{"formula": "monoclinic hafnia", "case": "La_Hf–Y_Hf, charge -1, spin 1/2, about C1 symmetry, nucleus: Hf with 7 O at 2.03 to 2.30 Å, 4.0 Å from the atom with the most spin", "xc": "r²SCAN on HSE06 geometries", "remark": "this charge is never the stable one", "net spin on the atom (in its Voronoi cell) [electrons]": 0.005}
{"formula": "4H-SiC", "sg": "P63mc", "case": "Be on Si's site next to S on C's site, 4H polytype, charge +1, spin 1/2, on the hexagonal site of Si and the quasi-cubic site of C, about C1 symmetry, nucleus: Si with 4 C at 1.87 to 1.89 Å, 1.87 Å from the atom with the most spin, the lower in isotropic coupling's size of 2 such", "xc": "r²SCAN on HSE06 geometries", "net spin on the atom (in its Voronoi cell) [electrons]": 0.000}
{"formula": "diamond cubic silicon", "sg": "Fd-3m", "case": "Ge_Si–Cu_i, charge 0, spin 1/2, about C2v symmetry, nucleus: Si with 4 Si at 2.35 to 2.36 Å, 4.8 Å from the atom with the most spin, mean of 2 alike", "xc": "HSE06", "remark": "probably depends on the cell's size", "net spin on the atom (in its Voronoi cell) [electrons]": 0.023, "net s spin on the atom (in its PAW sphere) [electrons]": 0.006, "net p spin on the atom (in its PAW sphere) [electrons]": 0.006}
{"formula": "HZO (HfZrO4)", "sg": "Pc", "case": "F_O–Y_Hf, polar orthorhombic phase, Hf and Zr in alternate (001) planes, charge +1, spin 1/2, on the O site with 2 Hf and 1 Zr at a mean 2.11 Å, about C1 symmetry, nucleus: Hf with 7 O at 2.00 to 2.25 Å, 3.13 Å from the atom with the most spin", "xc": "r²SCAN on HSE06 geometries", "remark": "a lower, rearranged state exists", "net spin on the atom (in its Voronoi cell) [electrons]": -0.006}